Calculated properties

We ran rev-vdW-DF2 on Ru(0001) with adsorbed CH2C(C)CCHCHC and found that its minimum bond length from adsorbed-species carbon to surface ruthenium is 1.97 Å and its longest C-C bond length in the adsorbate is 1.50 Å.